Simulation summary

We ran HSE06+BSE on Sc2VPO8 (#119) (at 6 GPa) and found that its binding energy of the lowest direct exciton is 0.825 eV, its energy of the lowest bright exciton is 4.016 eV and its refractive index at 589 nm with excitons is 2.135.

When the cesium lithium chloride CsLi2Cl3 (#115) (on the lattice of CsLi2Br3) is calculated with HSE06+BSE, the binding energy of the lowest direct exciton is 1.194 eV, the energy of the lowest bright exciton is 4.929 eV and the refractive index at 589 nm with excitons is 1.756.

When tetragonal CHN (#107) (at 2 GPa) is calculated with HSE06+BSE, the binding energy of the lowest direct exciton is 3.568 eV, the energy of the lowest bright exciton is 5.589 eV and the refractive index at 589 nm with excitons is 1.709.

When a sheet of WMo2S6 (+3% biaxial strain in its plane) is calculated with G0W0+BSE, the binding energy of the lowest direct exciton is 0.457 eV.